Computed values

wurtzite AlN containing 16.7 at.% lanthanum relative to total cations, (0001)-oriented film at +2% epitaxial strain, biaxial, one Al₄₀La₈N₄₈ special quasirandom structure, uniform switching through the hexagonal layered (h-BN-type) phase by PBEsol (remark: not checked against measurements) → polarisation switching barrier 315.6 meV per formula unit, E_reversed − E_initial (dopants fixed in place) 9.3 meV per formula unit, spontaneous polarization Ps (half the switched charge along c) 112.1 μC/cm²
α-cristobalite SiO2(101) with 4.9 NH2 per nm², reaction N-H* + InMe3 → N-InMe2* + CH4 (first ligand exchange), 1.63 nm² cell by rev-vdW-DF2//r²SCAN+rVV10 (remark: not checked against measurements; the surface is metastable, as it has a lower form) → ΔE_ads of the pre-reaction complex (negative when bound) -1.00 eV, reaction energy with reactants and products at infinite separation -1.09 eV, reaction energy from separated reactants to separated products at the most favorable site found -1.26 eV, energy change on going from infinitely separated reactants to surface-bound products, before any desorb -1.29 eV, E_des of the gas-phase product 0.21 eV
amorphous In-Ga-Zn oxide (In:Ga:Zn = 3:2:1), H atom (of a hydroxyl; nearest O at 0.975 and 1.85 Å; its O has Zn at 2.10 Å (which has 5 O), In at 2.30 Å (5 O), In at 2.47 Å (6 O), In at 2.58 Å (6 O)) at interstitial H (charge -1; as a hydroxyl; nearest metals Zn at 2.3 Å, Ga at 2.5 Å, In at 2.7 Å, In at 2.7 Å and In at 2.7 Å) by LAK on r²SCAN geometries (remark: such values missed their lab check, which had only other elements; a learned potential made the glass; it may ionize in a larger cell; metals trap two of the electrons, and in HSE06 such forms are almost never as stable as charge +1; includes a lasting rearrangement of the glass) → ²H quadrupole coupling constant C_Q 0.257 MHz, quadrupole asymmetry parameter η 0.05
Ca4Ni4Ge3 (Cmcm), r2SCAN structure, axes a < b < c by r²SCAN + spin-orbit coupling → ballistic-limit conductance per cross-sectional area, current crossing the (111) plane 0.475 ×10¹⁵ S/m²
amorphous In-Ga-Zn-O (In:Ga:Zn = 4:2:3), Zn atom (bonded to 4 O; 2.55 Å from the defect) at an O vacancy holding two H (charge 0; as two H on metals; the missing O was bonded to 3 In and 1 Zn; nearest metals Zn at 2.1 Å, In at 2.2 Å, In at 2.3 Å, In at 2.5 Å and Zn at 3.1 Å) by HSE06 on r²SCAN geometries (remark: such values missed their lab check; a learned potential made the glass) → C_Q(⁶⁷Zn) 13.9 MHz
α-GaN, copper on the gallium site, charge -1, spin 1/2, about Cs symmetry, nucleus: Ga with 4 N at 1.90 to 1.96 Å, 3.17 Å from the atom with the most spin, mean of 2 alike by r²SCAN on HSE06 geometries (remark: the isotropic part lacks core polarization; in a test radical the isotropic part was over 25% off the all-electron value) → ⁶⁹Ga isotropic hyperfine coupling -9.13 MHz, ⁶⁹Ga anisotropic hyperfine parameter b (A∥ = a + 2b) 0.51 MHz
O_i in an m-HfO₂(010) stack between TiN(001) electrodes with 7.5 O/nm² in excess, at a depth of 2.4 Å into the electrode from interface 1, 9.4×10¹³ cm⁻² by PBEsol (remark: one site in one model; the defect moves or rebonds away from this site) → net atomic charge of O from Bader analysis -1.35 e
the gas-phase dissociative ionization e⁻ + n-C3F7I → CF3CFCF2I + F⁺ + 2 e⁻, parent molecule: heptafluoro-1-iodopropane by PBE0-D3(BJ)//ωB97X-D3(BJ) → thermodynamic threshold energy at 0 K 22.12 eV
free pair of neutral carbon and tellurium atoms, lowest electronic state found, unrestricted calculation by scalar-relativistic PBE0 (remark: unlike r2SCAN's) → Nα − Nβ at R = 1 Å 0.00
BN (F-43m), tungsten on the boron site, neutral charge state with 1 unpaired electron by PBEsol (remark: from a small supercell, whose images affect the defect strongly; the force constants are rough; sensitive to a small gap between the defect's levels) → W–N stretching force constant for the 2 nearest N neighbors 32.8 eV/Å², radial force constant per pair for the 3rd to 4th shortest W–N distances 25.2 eV/Å²
B2 ScAg (Pm-3m), single-crystalline, (001) top surface, I ∥ [100], specularity parameter p = 0 at all surfaces by r²SCAN + a Boltzmann size-effect model (remark: not checked against measurements; its bulk resistivity comes from a calculation that missed its lab check) → 295 K resistivity of a 5 nm-thick film 24.4 micro-ohm cm, 295 K resistivity of a 10 nm-thick film 21.8 micro-ohm cm, 295 K resistivity of a 20 nm-thick film 20.4 micro-ohm cm
polar orthorhombic (Pca21) Hf₀.₅Zr₀.₅O₂ with Ge on 6.25% of the cation sites, cell and ions relaxed to zero stress, single Hf₁₅Zr₁₅Ge₂O₆₄ SQS cell by r²SCAN+rVV10 (remark: not checked against measurements) → a-axis lattice constant 5.278 Å, b lattice parameter 5.018 Å, lattice parameter c 5.051 Å